Task: estimate the r2SCAN result for ruthenium disulfide (RuS2) in Pnnm.
Answer: Ru 4d orbital occupancy per atom 7.1, occupied Ru 4d band centre relative to the VBM -2.18 eV, S 3p orbital occupancy per atom 4.2 and occupied S 3p band centre relative to the VBM -4.68 eV

Q: What does r2SCAN give for HfAgAuIn in F-43m?
A: The Hf 5d orbital occupancy per atom is 3.2, the occupied Hf 5d band center relative to the Fermi level is -3.08 eV, the Ag 4d orbital occupancy per atom is 9.7, the occupied Ag 4d band center relative to the Fermi level is -6.02 eV, the Au 5d orbital occupancy per atom is 9.5 and the occupied Au 5d band center relative to the Fermi level is -5.81 eV.

Q: What does r2SCAN give for La3PtGa3 in C2/m?
A: The La 5d orbital occupancy per atom is 2.1, the occupied La 5d band center relative to the Fermi level is -1.82 eV, the La 4f orbital occupancy per atom is 0.1, the occupied La 4f band center relative to the Fermi level is -1.32 eV, the Pt 5d orbital occupancy per atom is 8.9 and the occupied Pt 5d band center relative to the Fermi level is -3.43 eV.

Task: estimate the r²SCAN+rVV10 result for C3H6LiO7P in P-1.
Answer: O 2p orbital occupancy per atom 4.9 and occupied O 2p band centre relative to the VBM -3.54 eV

Task: estimate the r2SCAN result for Ba2In4Ga3Ge in P-4m2.
Answer: Ga 4s orbital occupancy per atom 1.2, occupied Ga 4s band center relative to the Fermi level -6.33 eV, Ga 4p orbital occupancy per atom 2.4, occupied Ga 4p band center relative to the Fermi level -2.84 eV, Ge 4s orbital occupancy per atom 1.5 and occupied Ge 4s band center relative to the Fermi level -8.14 eV

Q: What does r²SCAN+rVV10 give for SiC6N4H8F6 in Cmmm?
A: The H 1s orbital occupancy per atom is 0.6, the occupied H 1s band centre relative to the VBM is -7.89 eV, the F 2p orbital occupancy per atom is 5.7 and the occupied F 2p band centre relative to the VBM is -3.86 eV.

Task: estimate the r2SCAN result for Sc4Ni2C5 in Pmm2.
Answer: Sc 3d orbital occupancy per atom 1.8, occupied Sc 3d band center relative to the Fermi level -2.95 eV, Ni 3d orbital occupancy per atom 8.7, occupied Ni 3d band center relative to the Fermi level -2.73 eV, C 2p orbital occupancy per atom 3.4 and occupied C 2p band center relative to the Fermi level -4.51 eV

Q: What does r2SCAN give for Zr6CN3 in R3?
A: The Zr 4d orbital occupancy per atom is 2.7, the occupied Zr 4d band center relative to the Fermi level is -2.34 eV, the C 2p orbital occupancy per atom is 3.3, the occupied C 2p band center relative to the Fermi level is -3.04 eV, the N 2p orbital occupancy per atom is 4.1 and the occupied N 2p band center relative to the Fermi level is -4.47 eV.

Task: estimate the r2SCAN result for Ag3Au8In2 in Cmmm.
Answer: Ag 4d orbital occupancy per atom 9.9, occupied Ag 4d band center relative to the Fermi level -4.48 eV, Au 5d orbital occupancy per atom 9.7, occupied Au 5d band center relative to the Fermi level -4.62 eV, In 5s orbital occupancy per atom 1.4 and occupied In 5s band center relative to the Fermi level -5.69 eV

Q: What does r²SCAN+rVV10 give for Cu3InTe4 in P-4m2?
A: The Cu 3d orbital occupancy per atom is 9.7, the occupied Cu 3d band center relative to the Fermi level is -2.56 eV, the In 5s orbital occupancy per atom is 1.2, the occupied In 5s band center relative to the Fermi level is -6.30 eV, the In 5p orbital occupancy per atom is 1.7 and the Te 5s orbital occupancy per atom is 1.8.

Task: estimate the r²SCAN+rVV10 result for SnSb11 in P3m1.
Answer: Sn 5s orbital occupancy per atom 1.6, occupied Sn 5s band center relative to the Fermi level -6.82 eV, Sn 5p orbital occupancy per atom 2.5, occupied Sn 5p band center relative to the Fermi level -3.08 eV, Sb 5s orbital occupancy per atom 1.8 and occupied Sb 5s band center relative to the Fermi level -9.23 eV

Q: What does r2SCAN give for CaRh2GaSn in P4/nmm?
A: The Rh 4d orbital occupancy per atom is 8.6, the occupied Rh 4d band center relative to the Fermi level is -2.37 eV, the Ga 4s orbital occupancy per atom is 1.3, the occupied Ga 4s band center relative to the Fermi level is -6.80 eV, the Ga 4p orbital occupancy per atom is 2.2 and the occupied Ga 4p band center relative to the Fermi level is -2.85 eV.

Task: estimate the r2SCAN result for SrIr2GaSi in P4/nmm.
Answer: Si 3p orbital occupancy per atom 2.9 and occupied Si 3p band center relative to the Fermi level -4.28 eV

Q: What does r2SCAN give for K6P6O18·3H2O in P21/m?
A: The K 3p orbital occupancy per atom is 6.0, the occupied K 3p band centre relative to the VBM is -10.69 eV, the H 1s orbital occupancy per atom is 0.4, the occupied H 1s band centre relative to the VBM is -6.38 eV, the P 3p orbital occupancy per atom is 1.2 and the occupied P 3p band centre relative to the VBM is -5.38 eV.

Q: What does r2SCAN give for Sr3Ga3Ge2 in Cmcm?
A: The Ga 4s orbital occupancy per atom is 1.3, the occupied Ga 4s band center relative to the Fermi level is -6.72 eV, the Ga 4p orbital occupancy per atom is 2.6, the occupied Ga 4p band center relative to the Fermi level is -2.69 eV, the Ge 4s orbital occupancy per atom is 1.4 and the occupied Ge 4s band center relative to the Fermi level is -8.93 eV.

Task: estimate the r2SCAN result for γ-calcium metaphosphate.
Answer: P 3p orbital occupancy per atom 1.1, occupied P 3p band centre relative to the VBM -5.32 eV, O 2p orbital occupancy per atom 5.1 and occupied O 2p band centre relative to the VBM -2.55 eV

Task: estimate the r²SCAN+rVV10 result for C14H12ClN5 in P-1.
Answer: C 2p orbital occupancy per atom 2.6, occupied C 2p band centre relative to the VBM -5.30 eV, H 1s orbital occupancy per atom 0.6, occupied H 1s band centre relative to the VBM -6.46 eV, N 2p orbital occupancy per atom 3.6 and occupied N 2p band centre relative to the VBM -4.73 eV

Task: estimate the r2SCAN result for Sr3Pt3Ge in C2/m.
Answer: Pt 5d orbital occupancy per atom 9.3, occupied Pt 5d band center relative to the Fermi level -2.99 eV, Ge 4s orbital occupancy per atom 1.6, occupied Ge 4s band center relative to the Fermi level -8.86 eV, Ge 4p orbital occupancy per atom 3.1 and occupied Ge 4p band center relative to the Fermi level -3.57 eV

Task: estimate the r²SCAN+rVV10 result for C8H10N2O3 in Cc.
Answer: C 2p orbital occupancy per atom 2.6, occupied C 2p band centre relative to the VBM -5.44 eV, H 1s orbital occupancy per atom 0.7, occupied H 1s band centre relative to the VBM -6.24 eV, O 2p orbital occupancy per atom 4.3 and occupied O 2p band centre relative to the VBM -4.83 eV

Q: What does r2SCAN give for SrAu6Zn6 in Immm?
A: The Au 5d orbital occupancy per atom is 9.8, the occupied Au 5d band center relative to the Fermi level is -4.76 eV, the Zn 3d orbital occupancy per atom is 10 and the occupied Zn 3d band center relative to the Fermi level is -7.80 eV.

Q: What does r2SCAN give for bcc vanadium?
A: The V 3d orbital occupancy per atom is 4.0 and the occupied V 3d band center relative to the Fermi level is -1.33 eV.

Q: What does r2SCAN give for Pt14CuGa in Amm2?
A: The Pt 5d orbital occupancy per atom is 8.9, the occupied Pt 5d band center relative to the Fermi level is -3.39 eV, the Cu 3d orbital occupancy per atom is 9.8, the occupied Cu 3d band center relative to the Fermi level is -2.30 eV, the Ga 4s orbital occupancy per atom is 1.2 and the occupied Ga 4s band center relative to the Fermi level is -7.65 eV.

Task: estimate the r²SCAN+U result for Sr4LaMn5O13 in P2/m.
Answer: O 2p orbital occupancy per atom 5.1 and occupied O 2p band centre relative to the VBM -3.09 eV

Q: What does r2SCAN give for CaH4P2O8 in P-1?
A: The H 1s orbital occupancy per atom is 0.4, the occupied H 1s band centre relative to the VBM is -7.54 eV, the P 3p orbital occupancy per atom is 1.1, the occupied P 3p band centre relative to the VBM is -5.21 eV, the O 2p orbital occupancy per atom is 5.0 and the occupied O 2p band centre relative to the VBM is -3.00 eV.

Q: What does r2SCAN give for Pb2OsO5 in Immm?
A: The O 2p orbital occupancy per atom is 4.9 and the occupied O 2p band center relative to the Fermi level is -4.07 eV.

Q: What does r²SCAN+rVV10 give for C14H14CuN4O6 in P-1?
A: The N 2p orbital occupancy per atom is 3.2, the occupied N 2p band centre relative to the VBM is -4.09 eV, the H 1s orbital occupancy per atom is 0.7 and the occupied H 1s band centre relative to the VBM is -5.72 eV.

Q: What does r2SCAN give for Rh2PtSb in P4/mmm?
A: The Rh 4d orbital occupancy per atom is 8.4, the occupied Rh 4d band center relative to the Fermi level is -2.70 eV, the Pt 5d orbital occupancy per atom is 9.0, the occupied Pt 5d band center relative to the Fermi level is -3.82 eV, the Sb 5s orbital occupancy per atom is 1.6 and the occupied Sb 5s band center relative to the Fermi level is -10.46 eV.

Q: What does r2SCAN give for CsPr(SeO4)2 in P-3?
A: The Cs 5p orbital occupancy per atom is 6.0, the occupied Cs 5p band centre relative to the VBM is -5.25 eV, the Pr 5d orbital occupancy per atom is 1.1, the occupied Pr 5d band centre relative to the VBM is -2.99 eV, the Se 4p orbital occupancy per atom is 1.4 and the occupied Se 4p band centre relative to the VBM is -4.94 eV.

Q: What does r2SCAN give for TaPtGa in P63/mmc?
A: The Ga 4p orbital occupancy per atom is 2.5 and the occupied Ga 4p band center relative to the Fermi level is -4.16 eV.

Task: estimate the r2SCAN result for ordered Ba0.25Sr0.75Al2 in P3m1.
Answer: Ba 5p orbital occupancy per atom 5.9, occupied Ba 5p band center relative to the Fermi level -13.54 eV, Al 3p orbital occupancy per atom 2.5 and occupied Al 3p band center relative to the Fermi level -2.46 eV

Q: What does r2SCAN give for Ag2MnSnS4 in Pmn21?
A: The Sn 5p orbital occupancy per atom is 1.9, the S 3p orbital occupancy per atom is 4.9 and the occupied S 3p band centre relative to the VBM is -3.10 eV.

Q: What does r²SCAN+rVV10 give for ordered LaI0.5Br2.5 in Pm?
A: The La 5d orbital occupancy per atom is 1.6, the La 4f orbital occupancy per atom is 0.2, the occupied La 4f band centre relative to the VBM is -1.36 eV, the I 5p orbital occupancy per atom is 5.3, the occupied I 5p band centre relative to the VBM is -1.09 eV and the Br 4p orbital occupancy per atom is 5.4.